Computed values

C8H24Cl4N2Pd (P42/mnm) was studied in r2SCAN+rVV10, where its n(N 2p) per atom summed over filled states equals 2.3, its centre of gravity of the occupied N 2p states with respect to the top of the valence band equals -6.61 eV, its n(H 1s) per atom summed over filled states equals 0.6, its centre of gravity of the occupied H 1s states with respect to the top of the valence band equals -5.73 eV, its n(Pd 4d) per atom summed over filled states equals 8.8 and its centre of gravity of the occupied Pd 4d states with respect to the top of the valence band equals -1.45 eV. C10H6Cl6CuN2 (C2/c) was studied in r2SCAN+rVV10, where its n(Cu 3d) per atom summed over filled states equals 9.3, its centre of gravity of the occupied Cu 3d states with respect to the top of the valence band equals -2.13 eV, its n(C 2p) per atom summed over filled states equals 2.7, its centre of gravity of the occupied C 2p states with respect to the top of the valence band equals -5.55 eV, its n(N 2p) per atom summed over filled states equals 3.5 and its centre of gravity of the occupied N 2p states with respect to the top of the valence band equals -5.38 eV. Within r2SCAN+rVV10, Bi2SbS4I (C2/m) is found to have a n(S 3p) per atom summed over filled states of 4.6, a centre of gravity of the occupied S 3p states with respect to the top of the valence band of -2.98 eV, a n(I 5p) per atom summed over filled states of 5.4 and a centre of gravity of the occupied I 5p states with respect to the top of the valence band of -1.83 eV. Within DFT (r2SCAN), Ca2Rh3PdGa4 (P-4m2) is found to have a n(Rh 4d) per atom summed over filled states of 8.5, a Rh 4d-band center vs. E_F (occupied states) of -2.45 eV, a n(Pd 4d) per atom summed over filled states of 9.3, a Pd 4d-band center vs. E_F (occupied states) of -3.57 eV, a n(Ga 4s) per atom summed over filled states of 1.2 and a Ga 4s-band center vs. E_F (occupied states) of -6.83 eV. Within DFT (r2SCAN), V2Ru2Ga (Cmcm) is found to have a n(Ga 4p) per atom summed over filled states of 2.4 and a Ga 4p-band center vs. E_F (occupied states) of -3.75 eV. Within DFT (r2SCAN), BaIrAl3 (Pm-3m, cubic) is found to have a n(Ba 5p) per atom summed over filled states of 5.9, a Ba 5p-band center vs. E_F (occupied states) of -14.16 eV, a n(Ir 5d) per atom summed over filled states of 8.3, an Ir 5d-band center vs. E_F (occupied states) of -4.49 eV, a n(Al 3p) per atom summed over filled states of 2.2 and an Al 3p-band center vs. E_F (occupied states) of -3.61 eV. Within DFT (r2SCAN), RbPbPdF6 (Imma, orthorhombic) is found to have a n(Rb 4p) per atom summed over filled states of 6.0, a centre of gravity of the occupied Rb 4p states with respect to the top of the valence band of -8.79 eV, a n(Pb 6s) per atom summed over filled states of 1.9, a centre of gravity of the occupied Pb 6s states with respect to the top of the valence band of -5.25 eV, a n(Pb 6p) per atom summed over filled states of 0.6 and a centre of gravity of the occupied Pb 6p states with respect to the top of the valence band of -3.91 eV. Within DFT (r2SCAN), LaCo3Si2 (Imma, orthorhombic) is found to have a n(La 5d) per atom summed over filled states of 2.5, a La 5d-band center vs. E_F (occupied states) of -2.86 eV, a n(La 4f) per atom summed over filled states of 0.3, a La 4f-band center vs. E_F (occupied states) of -1.78 eV, a n(Co 3d) per atom summed over filled states of 8.0 and a Co 3d-band center vs. E_F (occupied states) of -1.71 eV. Within DFT (r2SCAN), Sc6AgAl2 (P4_2/mnm, tetragonal) is found to have a n(Sc 3d) per atom summed over filled states of 1.8, a Sc 3d-band center vs. E_F (occupied states) of -1.17 eV, a n(Ag 4d) per atom summed over filled states of 9.7, an Ag 4d-band center vs. E_F (occupied states) of -5.57 eV, a n(Al 3p) per atom summed over filled states of 2.8 and an Al 3p-band center vs. E_F (occupied states) of -1.95 eV. Ta3V4Sn (P4/mmm, tetragonal) was studied in DFT (r2SCAN), where its n(Sn 5p) per atom summed over filled states equals 3.2 and its Sn 5p-band center vs. E_F (occupied states) equals -3.67 eV. Sr2InIrO6 double perovskite was studied in DFT (r2SCAN), where its n(O 2p) per atom summed over filled states equals 5.0 and its centre of gravity of the occupied O 2p states with respect to the top of the valence band equals -3.45 eV. SrYPd2Ga2 (P-3m1, trigonal) was studied in DFT (r2SCAN), where its n(Ga 4p) per atom summed over filled states equals 2.4 and its Ga 4p-band center vs. E_F (occupied states) equals -2.13 eV.